Calculated properties

## LiHg30CmSe8S24 [Cm]
r²SCAN+rVV10 results
remark: the magnetic order is undecided
maximum local magnetic moment: 6.65 μ_B
μ_0M_s: 0.05 T
E(lowest non-FM order) − E(FM): 0.0 meV per magnetic atom

## ScVO3 [Pnma]
hybrid DFT (HSE06) results
maximum local magnetic moment: 1.51 μ_B
μ_0M_s: 0.00 T
E(lowest non-FM order) − E(FM): -2 meV per magnetic atom

## Tl4In2Cr3HfTi2Se16 [C2]
DFT (r2SCAN) results
remark: the magnetic order is undecided
maximum local magnetic moment: 2.91 μ_B
μ_0M_s: 0.00 T
abs((N_↑ − N_↓)/(N_↑ + N_↓)) at E_F: 0.00 %
E(lowest non-FM order) − E(FM): -2 meV per magnetic atom

## Hg11TcTe4S8 [P1]
r²SCAN+rVV10 results
maximum local magnetic moment: 2.94 μ_B
μ_0M_s: 0.00 T
abs((N_↑ − N_↓)/(N_↑ + N_↓)) at E_F: 0.00 %
E(lowest non-FM order) − E(FM): -44 meV per magnetic atom

## Cr₂VBO₆ [Pnma]
DFT (r2SCAN) results
maximum local magnetic moment: 2.38 μ_B
μ_0M_s: 0.00 T
E(lowest non-FM order) − E(FM): -3 meV per magnetic atom

## Tl₂₃Cu₈TcBr₄₈ [P1̄]
r²SCAN+U+rVV10 results
remark: the magnetic order is undecided
maximum local magnetic moment: 2.17 μ_B
μ_0M_s: 0.01 T
abs((N_↑ − N_↓)/(N_↑ + N_↓)) at E_F: 1 %
E(lowest non-FM order) − E(FM): 0.0 meV per magnetic atom

## La₅Nd₂O₁₀ [P6₃/mmc]
DFT (r2SCAN) results
remark: 4f moments left out; the magnetic order is undecided
maximum local magnetic moment: 0.25 μ_B
μ_0M_s: 0.04 T

## NaYOs₃Si₃ [P4/nmm]
DFT (r2SCAN) results
remark: the magnetic order is undecided
maximum local magnetic moment: 0.06 μ_B
μ_0M_s: 0.02 T
abs((N_↑ − N_↓)/(N_↑ + N_↓)) at E_F: 15 %
E(lowest non-FM order) − E(FM): 3 meV per magnetic atom

## MnSi₆₂S [R3m]
DFT (r2SCAN) results
maximum local magnetic moment: 3.80 μ_B
μ_0M_s: 0.00 T
E(lowest non-FM order) − E(FM): -5 meV per magnetic atom

## TlCrGeSeS₃ [R3̄]
DFT (r2SCAN) results
maximum local magnetic moment: 2.67 μ_B
μ_0M_s: 0.00 T
E(lowest non-FM order) − E(FM): -13 meV per magnetic atom

## GdAg₁₄Cd₆InSn₆Te₁₄Se₁₄ [C2]
r²SCAN+rVV10 results
remark: the magnetic order is undecided
maximum local magnetic moment: 6.98 μ_B
μ_0M_s: 0.05 T
E(lowest non-FM order) − E(FM): 0.0 meV per magnetic atom

## Mg₃VS₄ [R3̄m]
r²SCAN+rVV10 results
maximum local magnetic moment: 2.31 μ_B
μ_0M_s: 0.00 T
E(lowest non-FM order) − E(FM): -280 meV per magnetic atom

## Y6Ni23 [R3m]
DFT (r2SCAN) results
remark: the magnetic order is undecided
maximum local magnetic moment: 0.49 μ_B
μ_0M_s: 0.19 T
abs((N_↑ − N_↓)/(N_↑ + N_↓)) at E_F: 40 %
E(lowest non-FM order) − E(FM): 0.0 meV per magnetic atom

## CuMg4O5 [I4/mmm]
DFT (r2SCAN) results
remark: the magnetic order is undecided
maximum local magnetic moment: 0.65 μ_B
μ_0M_s: 0.13 T
abs((N_↑ − N_↓)/(N_↑ + N_↓)) at E_F: 100 %
E(lowest non-FM order) − E(FM): 0.0 meV per magnetic atom

## NaBa2Cr4P4 [I4mm]
r²SCAN+rVV10 results
maximum local magnetic moment: 2.93 μ_B
μ_0M_s: 0.00 T
abs((N_↑ − N_↓)/(N_↑ + N_↓)) at E_F: 0.00 %
E(lowest non-FM order) − E(FM): -186 meV per magnetic atom

## LaNb₄S₈ [P6₃/mmc]
DFT (r2SCAN) results
remark: the magnetic order is undecided
maximum local magnetic moment: 0.09 μ_B
μ_0M_s: 0.02 T
abs((N_↑ − N_↓)/(N_↑ + N_↓)) at E_F: 17 %
E(lowest non-FM order) − E(FM): 1 meV per magnetic atom

## TiAu₂ [I4/mmm]
DFT (r2SCAN) results
maximum local magnetic moment: 0.65 μ_B
μ_0M_s: 0.00 T
abs((N_↑ − N_↓)/(N_↑ + N_↓)) at E_F: 0.00 %
E(lowest non-FM order) − E(FM): -18 meV per magnetic atom

## NiSeO₄ (nickel selenate) [Cmcm]
r²SCAN+rVV10 results
maximum local magnetic moment: 1.65 μ_B
μ_0M_s: 0.00 T
E(lowest non-FM order) − E(FM): -22 meV per magnetic atom

## CoNi₂OsIr₂Pt₄ [P4mm]
DFT (r2SCAN) results
remark: the magnetic order is undecided
maximum local magnetic moment: 2.22 μ_B
μ_0M_s: 0.00 T
abs((N_↑ − N_↓)/(N_↑ + N_↓)) at E_F: 0.00 %
E(lowest non-FM order) − E(FM): -2 meV per magnetic atom

## PdPt₅ [P3̄m1]
DFT (r2SCAN) results
remark: the magnetic order is undecided
maximum local magnetic moment: 0.29 μ_B
μ_0M_s: 0.21 T
abs((N_↑ − N_↓)/(N_↑ + N_↓)) at E_F: 25 %
E(lowest non-FM order) − E(FM): 1 meV per magnetic atom

## LiAl16Te8S16 [Cm]
DFT (r2SCAN) results
remark: the magnetic order is undecided
maximum local magnetic moment: 0.11 μ_B
μ_0M_s: 0.01 T

## Fe₉Ge₂As [P6₃/mmc]
DFT (r2SCAN) results
maximum local magnetic moment: 2.74 μ_B
μ_0M_s: 1.85 T
abs((N_↑ − N_↓)/(N_↑ + N_↓)) at E_F: 24 %
E(lowest non-FM order) − E(FM): 65 meV per magnetic atom

## MnCoSn₄ [I422]
DFT (r2SCAN) results
maximum local magnetic moment: 3.29 μ_B
μ_0M_s: 0.00 T
abs((N_↑ − N_↓)/(N_↑ + N_↓)) at E_F: 0.00 %
E(lowest non-FM order) − E(FM): -55 meV per magnetic atom

## MnAl2O5 [Cmcm]
DFT (r2SCAN) results
maximum local magnetic moment: 2.42 μ_B
μ_0M_s: 0.00 T
E(lowest non-FM order) − E(FM): -2 meV per magnetic atom